{"compound": "Al3Nb2", "space_group": "No. 12", "system": "(001) surface plane, 14.3 Å thick", "method": "optB86b-vdW", "work function φ [eV]": 3.59}
{"compound": "AlZn2SrSi", "space_group": "No. 107", "system": "(100) surface plane, 10.6 Å thick", "method": "r2SCAN+D3(BJ)", "work function φ [eV]": 3.54}